Simulation summary

delafossite LaCuO2 in No. 166, electrons / PBEsol on HSE06 bands (remark: Along at least one direction, the mobility isn't converged; The power factor isn't converged with the carriers' mesh of wavevectors) / m*_cond ∥ a at T = 300 K 0.63 m₀ / c-axis conductivity mass at 300 K 0.94 m₀
2H-WSe2, holes / PBEsol on HSE06 bands with spin–orbit coupling / m*_cond ∥ a at T = 300 K 0.60 m₀ / c-axis conductivity mass at 300 K 1.1 m₀
ordered MgTe0.75Se0.25 in No. 115, holes / PBEsol on HSE06 bands with spin–orbit coupling / m*_cond ∥ a at T = 300 K 0.81 m₀ / c-axis conductivity mass at 300 K 1.8 m₀
wurtzite InP in P63mc, holes / PBEsol on HSE06 bands with spin–orbit coupling / m*_cond ∥ a at T = 300 K 0.66 m₀ / c-axis conductivity mass at 300 K 0.98 m₀
rhombohedral Bi2Se3 in No. 166, electrons / PBEsol on HSE06 bands with spin–orbit coupling (remark: The mobility isn't shown to be converged with the carriers' mesh of wavevectors) / m*_cond ∥ a at T = 300 K 0.11 m₀ / c-axis conductivity mass at 300 K 0.34 m₀
Zn2TeSe in P-4m2, holes / PBEsol on HSE06 bands with spin–orbit coupling / m*_cond ∥ a at T = 300 K 0.39 m₀ / c-axis conductivity mass at 300 K 0.67 m₀
chalcopyrite CdGeP2 in No. 122, holes / PBEsol on HSE06 bands with spin–orbit coupling / m*_cond ∥ a at T = 300 K 0.51 m₀ / c-axis conductivity mass at 300 K 0.24 m₀
wurtzite MgTe in No. 186, electrons / PBEsol on HSE06 bands with spin–orbit coupling / m*_cond ∥ a at T = 300 K 0.20 m₀ / c-axis conductivity mass at 300 K 0.18 m₀
ordered In0.5Ga0.5N in No. 26, holes / PBEsol on HSE06 bands with spin–orbit coupling / m*_cond ∥ a at T = 300 K 0.49 m₀ / b-axis conductivity mass at 300 K 2.0 m₀ / c-axis conductivity mass at 300 K 2.1 m₀
delafossite CuInO2 in No. 166, electrons / PBEsol on HSE06 bands / m*_cond ∥ a at T = 300 K 0.44 m₀ / c-axis conductivity mass at 300 K 0.53 m₀
CdAs2 in No. 98, holes / PBEsol on HSE06 bands with spin–orbit coupling (remark: Along at least one direction, the mobility isn't converged; The power factor isn't converged with the carriers' mesh of wavevectors) / m*_cond ∥ a at T = 300 K 0.72 m₀ / c-axis conductivity mass at 300 K 0.39 m₀
sinoite (Si2ON2), electrons / PBEsol on HSE06 bands / m*_cond ∥ a at T = 300 K 0.44 m₀ / b-axis conductivity mass at 300 K 0.50 m₀ / c-axis conductivity mass at 300 K 0.47 m₀